First-principles data

Within RPBE on rescaled r²SCAN geometries, the W-N pair (W on Cu's site and interstitial N) in copper (Cu) (space group Fm-3m) (cell with 108 lattice sites, defect–defect distance 3.15 Å, 3 bridging host atoms, N 6-fold coordinated to Cu) (remark: not checked against measurements) is found to have a binding energy E_b (positive values indicate an attractive interaction) of -0.159 eV.